Simulation summary

Crystal & Space group & System & Theory & Formation energy E$_{f}$ [eV] \\
\hline
monoclinic ordered Ge$_{0.8125}$Si$_{0.1875}$ & Cm, monoclinic & neutral Ge vacancy defect (Vac$_{\mathrm{Ge}}$) (site 12 of 13), 32-atom cell, Ge-rich & PET-OMAD-S (machine-learned potential) & 2.22 \\